First-principles data

Crystal, Case, Method, Remark, Average length of the stretching bonds [Å]
"hydroxylated α-cristobalite SiO₂(101) (single silanols, 4.9 OH/nm²)", "band of the O-H stretch of hydrogen-bonded OH bonded to Si (one mode per cell) at the reacting site after the step O-Hf(C5H5)(NMe2)(OH)* + H2O → O-Hf(C5H5)(OH)2* + HNMe2 (earlier: HfCp(NMe2)3 binds at O-H and loses NMe2 as HNMe2, then H2O replaces the grafted group's NMe2 with OH, releasing HNMe2), 1.6 nm² surface cell", GGA-PBEsol, the product may have lower forms, 1.005